First-principles data

compound & symmetry & case & method & remark & result \\
\hline
Pt8Li & I4/mmm & - & r²SCAN+SOC & - & electronic density of states near the Fermi level (within about 0.2 eV) 0.944 states/eV per atom \\
MgCd₂HgS₄ & I-42m, No. 121 & - & rMS-RPBEl & - & calculated band gap 1.50 eV \\
KAu₂AsO₄ & I222, No. 23 & - & MACE-MPA-0 (machine-learned potential) & - & min. optical phonon freq. at Γ (imag. as negative) 30.48 cm^-1 \\
HfRhPb & Pnma, No. 62 & at the lattice parameters of HfRhGe & DFT-r2SCAN & - & electronic density of states near the Fermi level (within about 0.4 eV) 0.438 states/eV per atom; Voigt–Reuss–Hill shear modulus 71.39 GPa; Young's modulus E in the Hill approximation 198.2 GPa; νH 0.388; vL (polycrystal) 4.862 km/s; polycrystalline shear wave velocity 2.077 km/s \\
Mn₅Ni & Amm2, No. 38 & under uniaxial strain of +1% in the [010] direction & DFT-r2SCAN & - & maximum first-shell Mn–neighbour separation r_max 2.501 Å; avg. transverse strain εT -0.330 % \\
TaTiCo₆ & Pmm2, No. 25 & (001) biaxial strain, ε = -1% & DFT-r2SCAN & doubtful & electronic density of states near the Fermi level (within about 0.2 eV) 0.762 states/eV per atom; spin polarisation of the electronic states near the Fermi level -44.76 %; largest on-site spin moment 1.606 μ_B; ΔE vs. the undeformed cell 2.726 meV/atom; average in-plane normal stress (+ tensile, − compressive) -3.702 GPa \\
AgMnTiS4 & Imma & - & DFT-PBEsol & - & polycrystalline shear wave velocity 2.217 km/s; Debye temperature from elastic wave velocities 282.6 K \\
AgCu₂In₅ & Cm, No. 8 & (001) biaxial strain, ε = -0.8% & HSE12 & doubtful: the k-mesh, or the interpolation on it, may be too coarse & electronic density of states near the Fermi level (within about 0.2 eV) 0.270 states/eV per atom \\